Computed values

rVV10 gives substitutional sulfur on the selenium site (6-fold site) in As8Se3 (space group R-3m) (1 in 12) a DOS within ~0.4 eV of EF of 0.115 states/eV per atom.
GGA-PBEsol predicts that GaZn2LaGe (space group Imm2) has a cell volume per atom of 19.1 Å3/atom.